Ti5RuFe4 (space group P4/mmm), +1.6% uniaxial strain along [110]
functional: SevenNet-0 (machine-learned potential)
energy relative to the unstrained cell: 0.790 meV/atom
uniaxial stress, positive in tension: 1.143 GPa

Al2Ga2S5Se (space group C2), +0.75% biaxial strain in the (001) plane
functional: SevenNet-l3i5 (machine-learned potential)
energy relative to the unstrained cell: 1.162 meV/atom
mean in-plane stress, positive in tension: 1.314 GPa

LaMnNP (space group P4/nmm), +3% biaxial strain in the (001) plane, other dimensions held
functional: DFT-PBEsol
energy relative to the unstrained cell: 29.39 meV/atom
mean in-plane stress, positive in tension: 10.14 GPa

V2OF5 (space group C2), -1.2% biaxial strain in the (001) plane
functional: SevenNet-l3i5 (machine-learned potential)
energy relative to the unstrained cell: 0.342 meV/atom
mean in-plane stress, positive in tension: -0.344 GPa

Zr6IrSb2 (space group P-62m), +1.2% biaxial strain in the (0001) plane
functional: MACE-MPA-0 (machine-learned potential)
energy relative to the unstrained cell: 3.557 meV/atom
mean in-plane stress, positive in tension: 2.146 GPa

Co2C (space group Pnnm), -2.25% uniaxial strain along [100], other dimensions held
functional: DFT (r2SCAN)
energy relative to the unstrained cell: 5.576 meV/atom
uniaxial stress, positive in tension: -9.148 GPa

Sr2Sc2O5 (space group P4/mmm), -1% uniaxial strain along [100]
functional: vdW-DF2
energy relative to the unstrained cell: 0.037 meV/atom
uniaxial stress, positive in tension: -0.041 GPa

Cu4ZnCdSn2S8 (space group C2), -2% biaxial strain in the (001) plane
functional: DFT (r2SCAN)
energy relative to the unstrained cell: 6.782 meV/atom
mean in-plane stress, positive in tension: -2.591 GPa

Xe (space group P63/mmc), -3.6% biaxial strain in the (0001) plane, other dimensions held
functional: rVV10
energy relative to the unstrained cell: 8.847 meV/atom
mean in-plane stress, positive in tension: -0.773 GPa

BaMg2P2O8 (space group P-3), -3% biaxial strain in the (0001) plane, other dimensions held
functional: DFT (r2SCAN)
energy relative to the unstrained cell: 17.60 meV/atom
mean in-plane stress, positive in tension: -6.041 GPa

Ti4AlN3 (space group P63/mmc), +1.2% biaxial strain in the (0001) plane
functional: MACE-MPA-0 (machine-learned potential)
energy relative to the unstrained cell: 3.901 meV/atom
mean in-plane stress, positive in tension: 4.516 GPa

Pb3Sn3S4Se2 (space group P3m1), -3% uniaxial strain along [11-20], other dimensions held
functional: MACE-MPA-0 (machine-learned potential)
energy relative to the unstrained cell: 6.073 meV/atom
uniaxial stress, positive in tension: -2.462 GPa

CaAl2S4 (space group I422), -1.6% uniaxial strain along [100]
functional: DFT-PBEsol
energy relative to the unstrained cell: 0.850 meV/atom
uniaxial stress, positive in tension: -0.771 GPa

Bi3As5Te6 (space group Pm), -1% biaxial strain in the (001) plane
functional: DFT (r2SCAN)
energy relative to the unstrained cell: 1.266 meV/atom
mean in-plane stress, positive in tension: -0.656 GPa

CF5NS2 (space group P-1), -1% biaxial strain in the (100) plane
functional: r2SCAN+D3(BJ)
energy relative to the unstrained cell: 0.682 meV/atom
mean in-plane stress, positive in tension: -0.243 GPa

Ru2NiCuAl2 (space group P4mm), +1% uniaxial strain along [100], other dimensions held
functional: MACE-MPA-0 (machine-learned potential)
energy relative to the unstrained cell: 1.032 meV/atom
uniaxial stress, positive in tension: 2.520 GPa

cubic spinel Ge2SiN4, -2.25% biaxial strain in the (001) plane
functional: DFT (LDA)
energy relative to the unstrained cell: 15.47 meV/atom
mean in-plane stress, positive in tension: -12.54 GPa

HfCoGe (space group Pnma), +1.2% biaxial strain in the (001) plane
functional: DFT (r2SCAN)
energy relative to the unstrained cell: 3.445 meV/atom
mean in-plane stress, positive in tension: 3.127 GPa

ScMn2Al5 (space group I4/mmm), +1.6% biaxial strain in the (001) plane
functional: PET-OMat-S (machine-learned potential)
energy relative to the unstrained cell: 4.904 meV/atom
mean in-plane stress, positive in tension: 3.007 GPa

ZrAl3-type Pd3In, +1.5% uniaxial strain along [001], other dimensions held
functional: DFT (r2SCAN)
energy relative to the unstrained cell: 2.105 meV/atom
uniaxial stress, positive in tension: 2.829 GPa

Y2C3N6 (space group C2/m), +1% uniaxial strain along [010]
functional: SevenNet-l3i5 (machine-learned potential)
energy relative to the unstrained cell: 0.360 meV/atom
uniaxial stress, positive in tension: 0.875 GPa

BaSr2Ti3O9 (space group P-3m1), +2.4% uniaxial strain along [11-20]
functional: DFT (r2SCAN)
energy relative to the unstrained cell: 6.158 meV/atom
uniaxial stress, positive in tension: 6.897 GPa

C6H2Ga2Cl2O4 (space group P-1), +1.6% uniaxial strain along [100], other dimensions held
functional: rVV10
energy relative to the unstrained cell: 0.452 meV/atom
uniaxial stress, positive in tension: 0.683 GPa

SnGeBi4Se8, two-dimensional (2D) nanosheet, +4% biaxial strain in its plane
functional: PET-OMat-S+D3(BJ) (machine-learned potential)
energy relative to the unstrained cell: 14.75 meV/atom
mean in-plane stress, positive in tension: 2.768 N/m